Computed values

Within rev-vdW-DF2, CuI on the (101) face of Al/Cu-terminated θ-CuAl2 is found to have a nearest-neighbour Cu_ads–Al_surf distance of 2.42 Å, a shortest bond from adsorbate Cu to surface Cu of 2.53 Å, a nearest-neighbour I_ads–Al_surf distance of 2.70 Å and a Cu–I bond length in the adsorbate of 2.72 Å.